{"compound": "Ba2Cu2SeSF2", "space_group": "P4mm", "method": "r2SCAN meta-GGA", "S-site V_zz [×10²¹ V/m²]": -2.40, "EFG asymmetry parameter η at the S site": 0.00, "absolute value of the nuclear quadrupole coupling constant of sulfur [MHz]": 4.03, "highest-frequency S NQR line [MHz]": 2.01, "F-site V_zz [×10²¹ V/m²]": 1.23, "EFG asymmetry parameter η at the F site": 0.04}
{"compound": "Cs2MgZnAs2", "space_group": "Ibam, #72", "method": "r2SCAN+rVV10", "Cs-site V_zz [×10²¹ V/m²]": 1.70, "EFG asymmetry parameter η at the Cs site": 0.95, "absolute value of the nuclear quadrupole coupling constant of cesium [MHz]": 0.141, "highest-frequency Cs NQR line [MHz]": 0.027, "Mg-site V_zz [×10²¹ V/m²]": 0.67, "EFG asymmetry parameter η at the Mg site": 0.62}
{"compound": "ZrNi2Si2", "space_group": "P4/nmm, #129", "method": "r2SCAN meta-GGA", "Zr-site V_zz [×10²¹ V/m²]": 3.32, "EFG asymmetry parameter η at the Zr site": 0.00, "absolute value of the nuclear quadrupole coupling constant of zirconium [MHz]": 14.1, "highest-frequency Zr NQR line [MHz]": 4.24}
{"compound": "Y4Ga3", "space_group": "R-3, #148", "method": "r2SCAN meta-GGA", "Ga-site V_zz [×10²¹ V/m²]": 4.34, "EFG asymmetry parameter η at the Ga site": 0.58, "absolute value of the nuclear quadrupole coupling constant of gallium [MHz]": 17.9, "highest-frequency Ga NQR line [MHz]": 9.46}
{"compound": "Rb2CaEuBi2", "space_group": "P-4m2, #115", "method": "r2SCAN+rVV10", "Rb-site V_zz [×10²¹ V/m²]": 0.33, "EFG asymmetry parameter η at the Rb site": 0.43, "absolute value of the nuclear quadrupole coupling constant of rubidium [MHz]": 1.07, "highest-frequency Rb NQR line [MHz]": 0.552, "Ca-site V_zz [×10²¹ V/m²]": 1.39, "EFG asymmetry parameter η at the Ca site": 0.00}
{"compound": "Li2CeSc2Se6", "space_group": "C2/m, #12", "method": "r2SCAN meta-GGA", "Li-site V_zz [×10²¹ V/m²]": 0.014, "EFG asymmetry parameter η at the Li site": 0.12, "absolute value of the nuclear quadrupole coupling constant of lithium [MHz]": 0.014, "highest-frequency Li NQR line [MHz]": 0.007, "Ce-site V_zz [×10²¹ V/m²]": 5.25, "EFG asymmetry parameter η at the Ce site": 0.47}
{"compound": "P2Se", "space_group": "C2/m, #12", "method": "r2SCAN+rVV10", "Se-site V_zz [×10²¹ V/m²]": -51.3, "EFG asymmetry parameter η at the Se site": 0.26}
{"compound": "K2FeF5·H2O", "space_group": "C2/c, #15", "method": "r2SCAN+U", "K-site V_zz [×10²¹ V/m²]": -1.42, "EFG asymmetry parameter η at the K site": 0.73, "absolute value of the nuclear quadrupole coupling constant of potassium [MHz]": 2.07, "highest-frequency K NQR line [MHz]": 1.12, "Fe-site V_zz [×10²¹ V/m²]": -2.44, "EFG asymmetry parameter η at the Fe site": 0.40}
{"compound": "BaAg2F8", "space_group": "I422, #97", "method": "r2SCAN meta-GGA", "Ag-site V_zz [×10²¹ V/m²]": -20.7, "EFG asymmetry parameter η at the Ag site": 0.07, "Ba-site V_zz [×10²¹ V/m²]": -7.31, "EFG asymmetry parameter η at the Ba site": 0.00, "absolute value of the nuclear quadrupole coupling constant of barium [MHz]": 41.7, "highest-frequency Ba NQR line [MHz]": 20.9}
{"compound": "Y2Ni3CuSi4", "space_group": "P-4m2, #115", "method": "r2SCAN meta-GGA", "Y-site V_zz [×10²¹ V/m²]": 3.18, "EFG asymmetry parameter η at the Y site": 0.25, "Cu-site V_zz [×10²¹ V/m²]": -0.16, "EFG asymmetry parameter η at the Cu site": 0.00, "absolute value of the nuclear quadrupole coupling constant of copper [MHz]": 0.870, "highest-frequency Cu NQR line [MHz]": 0.435}
{"compound": "C10H8N2O8", "space_group": "P21/c, #14", "method": "r2SCAN+rVV10", "N-site V_zz [×10²¹ V/m²]": -9.77, "EFG asymmetry parameter η at the N site": 0.86, "absolute value of the nuclear quadrupole coupling constant of nitrogen [MHz]": 4.83, "highest-frequency N NQR line [MHz]": 4.66}
{"compound": "Cu2Au2Bi", "space_group": "P4/mbm, #127", "method": "r2SCAN meta-GGA", "Cu-site V_zz [×10²¹ V/m²]": 1.68, "EFG asymmetry parameter η at the Cu site": 0.19, "absolute value of the nuclear quadrupole coupling constant of copper [MHz]": 8.96, "highest-frequency Cu NQR line [MHz]": 4.51, "Bi-site V_zz [×10²¹ V/m²]": -9.92, "EFG asymmetry parameter η at the Bi site": 0.00}
{"compound": "C10H6CuN4O4", "space_group": "P21/c, #14", "method": "r2SCAN+rVV10", "Cu-site V_zz [×10²¹ V/m²]": -6.66, "EFG asymmetry parameter η at the Cu site": 0.60, "absolute value of the nuclear quadrupole coupling constant of copper [MHz]": 35.4, "highest-frequency Cu NQR line [MHz]": 18.8}
{"compound": "Ta4W3Mn", "space_group": "P4/mmm, #123", "method": "r2SCAN meta-GGA", "Mn-site V_zz [×10²¹ V/m²]": -2.82, "EFG asymmetry parameter η at the Mn site": 0.00, "absolute value of the nuclear quadrupole coupling constant of manganese [MHz]": 22.5, "highest-frequency Mn NQR line [MHz]": 6.76}
{"compound": "Ba3Rh2RuO9", "space_group": "R3m, #160", "method": "r2SCAN meta-GGA", "Ru-site V_zz [×10²¹ V/m²]": 3.11, "EFG asymmetry parameter η at the Ru site": 0.00, "absolute value of the nuclear quadrupole coupling constant of ruthenium [MHz]": 34.6, "highest-frequency Ru NQR line [MHz]": 10.4}
{"compound": "RbLaTiSe4", "space_group": "P21/m", "method": "r2SCAN+rVV10", "Rb-site V_zz [×10²¹ V/m²]": 1.70, "EFG asymmetry parameter η at the Rb site": 0.51, "absolute value of the nuclear quadrupole coupling constant of rubidium [MHz]": 5.50, "highest-frequency Rb NQR line [MHz]": 2.87, "La-site V_zz [×10²¹ V/m²]": 9.01, "EFG asymmetry parameter η at the La site": 0.57}